Simulation summary

With r2SCAN, we obtain for tetragonal Cu2AlBS4 (space group I-4) an E_f of -0.70 eV/atom.

With PBE, we obtain for orthorhombic SrNi5As3 (space group Cmcm) an atomic volume of 15.3 Å³ per atom.

With HSE06, we obtain for double perovskite K2LiScF6 a theoretical band gap of 9.49 eV.

Calculations on rhombohedral AgYO2 (space group R-3m) with PBE yield an atomic volume of 16.8 Å³ per atom.